compound, symmetry, theory, remark, magnetic moment [Bohr magnetons per atom]
orthorhombic B2Ti2W, Cmmm, r2SCAN, -, 0.00
rock-salt indium(II) telluride, -, r2SCAN+rVV10, -, 0.00
trigonal InO6TeTl, P321, r2SCAN, -, 0.00
tetragonal ErGaPt6, P4/mmm, r2SCAN, 4f moments left out, 0.00
hexagonal C4GaW2Zr3, P63/mmc, r2SCAN, -, 0.00
B1 thorium(IV) carbide, -, r2SCAN+rVV10, -, 0.00
tetragonal Bi2O12Re3, I4/mmm, r2SCAN, -, 0.00
orthorhombic CuNb2Si2, Immm, r2SCAN, -, 0.00
rhombohedral MnN4Ti3, R-3m, r2SCAN, -, 0.00
Sr9In3O2, P-3m1, r2SCAN, -, 0.00
AlC2Ta3 MAX phase, -, r2SCAN, -, 0.00
tetragonal CuNaO6Ta2, P42/nmc, r2SCAN, -, 0.00
rhombohedral N2Nb3, R-3c, r2SCAN+rVV10, -, 0.00
tetragonal Ag2F8Sr, I422, r2SCAN, -, 0.00
tetragonal NTa3, I4/mmm, r2SCAN, -, 0.00
cubic BrF2In3, Pn-3m, r2SCAN+rVV10, -, 0.00